Computed values

Formula, Case, Method, Remark, Result
"tetragonal phase of ZrO2 (space group P42/nmc) with N and H substituted on 1.56% and 1.56% of the anion sites, respectively", "σ = 0, Zr32O62NH supercell", r²SCAN+rVV10, not checked against measurements, calculated VBM–CBM gap (counting any defect levels) 4.06 eV
"(Li, Ga) co-doped layered hexagonal ZnO with 25% Li and 25% Ga on the cation sites, layers held flat", "stress-free, Zn24Li12Ga12O48 SQS supercell, one configuration", HSE06 on r²SCAN+rVV10 geometries, this method missed its lab check, calculated VBM–CBM gap (counting any defect levels) 2.05 eV
polar orthorhombic (Pca21) HfO2 with Al on 12.5% of the cation sites and compensating vacancies on 3.12% of the O sites, "clamped to the polar phase's (111) plane at -2% biaxial strain, in its own lowest orientation, one quasi-random Hf28Al4O62 cell", DFT (LDA), not checked against measurements, calculated VBM–CBM gap (counting any defect levels) 3.60 eV
"wz-ZnO with La and compensating vacancies on 8.33% and 4.17% of the cation lattice sites, respectively", "stress-free, Zn42La4O48 SQS supercell, one configuration", HSE06 on r²SCAN+rVV10 geometries, this method missed its lab check, calculated VBM–CBM gap (counting any defect levels) 2.88 eV
wurtzite GaN co-doped with Be (4.17% of cation sites) and Si (4.17% of cation sites), "stress-free, Ga44Be2Si2N48 SQS supercell, one configuration", DFT (LDA), the same calculation in HSE06 missed its lab check, calculated VBM–CBM gap (counting any defect levels) 2.21 eV
"(Ge, Ti)-codoped t-Hf0.5Zr0.5O2 (P42/nmc) with dopants on 6.25% and 6.25% of cation sites, respectively", "stress-free, Hf14Zr14Ge2Ti2O64 SQS supercell, one configuration", DFT (LDA), not checked against measurements, calculated VBM–CBM gap (counting any defect levels) 3.01 eV
"strontium- and niobium-codoped Hf0.5Zr0.5O2, space group Pbcn (No. 60), cation-site fractions 6.25% Sr and 12.5% Nb", "stress-free, Hf13Zr13Nb4Sr2O64 SQS supercell, one configuration", HSE06 on r²SCAN+rVV10 geometries, not checked against measurements, calculated VBM–CBM gap (counting any defect levels) 4.70 eV
antipolar orthorhombic Pbca Hf0.5Zr0.5O2 with an aluminum cation fraction of 12.5% and a compensating oxygen-vacancy concentration of 3.12% of O sites, "in-plane cell vectors of the polar phase's (111) plane scaled by +2% biaxial strain, own orientation of lowest energy, one special quasi-random Hf14Zr14Al4O62 cell", HSE06 on r²SCAN+rVV10 geometries, not checked against measurements, calculated VBM–CBM gap (counting any defect levels) 5.39 eV
"InS/ZrSe2 bilayer with InS in the GaSe structure on top, parallel, AbC AbbA stacking", "sites labeled bottom to top, uppercase for anions and lowercase for cations, strained to the same lattice parameter", rev-vdW-DF2, not checked against measurements, calculated VBM–CBM gap 0.57 eV
"HfO2:(Al,Nb) in the polar Pca2₁ phase, on 6.25% and 6.25% of cation sites respectively", "in-plane cell vectors of the polar phase's (001) plane scaled by -2% biaxial strain, own orientation of lowest energy, one special quasi-random Hf28Al2Nb2O64 cell", HSE06 on r²SCAN+rVV10 geometries, not checked against measurements, calculated VBM–CBM gap (counting any defect levels) 4.72 eV
perovskite cell of 8 BaZrO3 units with co-substitution of 1 Zr by In and 1 O by F, "most stable configuration found, stress-free, Pm symmetry", HSE06 on r²SCAN+rVV10 geometries, not checked against measurements; its symmetry isn't settled, calculated VBM–CBM gap 4.71 eV
"calcium- and niobium-codoped HfO2, space group Pbcn (No. 60), cation-site fractions 6.25% Ca and 12.5% Nb", "stress-free, Hf26Nb4Ca2O64 SQS supercell, one configuration", HSE06 on r²SCAN+rVV10 geometries, not checked against measurements, calculated VBM–CBM gap (counting any defect levels) 4.70 eV